First-principles data

tetragonal Pd5InSe (P4/mmm), S at the Se position (SSe), 1-in-4 replacement / HSEsol / near-Fermi-level density of states (DOS, window half-width ≈ 0.4 eV) 0.319 states/eV per atom
trigonal VTe2 (P-3m1) / PBEsol+DMFT / highest long-lived on-site d-electron moment in the paramagnetic (PM) phase 1.234 Bohr magnetons / largest instantaneous d-shell magnetic moment 2.208 Bohr magnetons
orthorhombic In6AlPAs6 (Imm2), neutral P self-interstitial (P_i), simulation box of 28 atoms / PBEsol0 (remark: doubtful) / total magnetization of the cell 0.000 Bohr magnetons / maximum site-projected spin moment 0.000 Bohr magnetons
monoclinic Pd2NiAu3Sn6 (C2/m), (100) surface, film 10.8 angstroms in thickness / optB86b-vdW / work function 4.4 eV
trigonal Hf6FeGe2 (P31m) / r2SCAN meta-GGA / near-Fermi-level density of states (DOS, window half-width ≈ 0.4 eV) 0.921 states/eV per atom
tetragonal TaP (I4_1md), Bi at the P position (BiP), 1-in-18 replacement / HSEsol / calculated energy of the lowest unoccupied state relative to the highest occupied state 0.000 eV
Ca2Pt4CuGe3 (P-4m2), neutral Pt vacancy (site 2 of 3), 30-atom cell, from the pure elements / HSE06 hybrid DFT (remark: doubtful: it includes the strain energy of another functional's geometry) / ΔEf 1.4 eV
orthorhombic Ti3VSi2Ge2 (Pmmm), neutral Ti vacancy (Vac_Ti) (site 3 of 3), pure-element reservoirs, 32-atom supercell / r2SCAN+SOC / ΔEf 2.1 eV